{"compound": "NaAgF2", "space_group": "No. 166", "method": "r²SCAN", "lowest optical phonon at the zone centre (negative if imaginary) [cm⁻¹]": 83.40}
{"compound": "Hg2Zn2SeTe3", "space_group": "No. 156", "system": "neutral Hg vacancy (next to 1 Se and 3 Te), 32-atom cell, from the pure elements", "method": "r²SCAN", "remark": "doubtful", "formation energy [eV]": 1.21}
{"compound": "In6P5As(1 0 0) surface", "space_group": "No. 5", "system": "18.8 Å film", "method": "SevenNet-l3i5 (machine-learned potential)", "surface energy [J/m2]": 0.58}
{"compound": "Mg2Cd3Se3Te2", "space_group": "Cm", "system": "neutral Te-on-Se antisite (site 3 of 3), 30-atom cell", "method": "PBEsol0", "calculated widest gap near the Fermi level [eV]": 1.923, "calculated gap between filled and empty levels [eV]": 1.923}